HMnOCl (space group Cmc21), neutral O vacancy, 32-atom cell by r2SCAN → average displacement of first-nearest-neighbor atoms away from the defect site -1.085 Å, largest displacement magnitude among host-lattice atoms 1.085 Å
monoclinic Co2 Fe1 Rh6 Ti3 (space group C2/m) by GAM (remark: not the ground state; doubtful: it relaxed to a cell whose proportions differ from the given one's by over 8%) → formation energy per atom -0.44 eV atom⁻¹